DFT results

LiMg (space group Amm2), under -1.5% of biaxial strain in the (10-10) plane / GGA-PBE / density of states within about 0.4 eV of the Fermi energy 0.455 states/eV per atom
Hf2ZrCN2 (space group Imm2), neutral C vacancy, 30-atom cell / GGA-PBEsol / density of states within about 0.4 eV of the Fermi energy 0.274 states/eV per atom
WCrPN (space group P3m1) / WC (remark: doubtful) / density of states within about 0.4 eV of the Fermi energy 0.679 states/eV per atom
monoclinic Pt3CoGe2Si2 (space group Pm, no. 6) / r²SCAN / density of states within about 0.4 eV of the Fermi energy 0.270 states/eV per atom